Simulation summary

We ran r2SCAN meta-GGA on the 121Sb nuclear gamma resonance (NGR) spectrum of tetragonal Pd7 Sb2 Y1 (I4/mmm, No. 139) and found that its Sb isomer shift relative to InSb is 1.43 mm/s, its nuclear quadrupole coupling constant of antimony is 1.90 mm/s, its electric field gradient (EFG) Vzz at antimony nuclei is -4.34 ×10²¹ V/m² and its EFG asymmetry parameter η at the Sb site is 0.00.
We ran r2SCAN+U on rhombohedral Fe1 Ir1 Mg2 O6 (R3, No. 146) and found that its bulk modulus divided by modulus of rigidity is 2.12, its P-wave velocity VP is 6.84 km/s, its shear-wave speed cs is 3.68 km/s, its Debye-averaged speed of sound is 4.11 km/s, its characteristic Debye temperature Θ is 562 K and its minimum lattice thermal conductivity is 1.7 W/m-K.
We ran r2SCAN meta-GGA on tetragonal Al2 Nb1 Ni9 (P4/mmm, No. 123) and found that its cell volume per atom is 11.3 Å^3/atom.
We ran r2SCAN meta-GGA on Sr3Pt7Zn2 (R-3m) and found that its bulk resistivity times mean free path along the axis where the product is largest is 31.9 ×10⁻¹⁶ Ω m².
We ran r2SCAN meta-GGA on orthorhombic In1 Mg2 Sn3 (Cmmm, No. 65) and found that its first-neighbor distance r(In–Sn) is 3.11 angstrom and its first-neighbor distance r(Mg–Sn) is 3.12 angstrom.
When orthorhombic Cu3 Ga1 Y4 (Pmm2, No. 25) is calculated with r2SCAN meta-GGA, the density of states at the Fermi energy is 0.76 per eV per atom.
When tetragonal Mg1 Na1 Rb1 Te2 (I4̄m2, No. 119) is calculated with r2SCAN+rVV10, the me* (∥ ab) is 0.23 m₀ and the me* along c is 0.26 m₀.
When monoclinic Ag2 Ba2 In1 (C2/m, No. 12) is calculated with r2SCAN meta-GGA, the reflectance at a wavelength of 450 nm is 50 %, the reflectance at a wavelength of 550 nm is 57 %, the reflectance at a wavelength of 633 nm is 55 % and the reflectance at a wavelength of 650 nm is 57 %.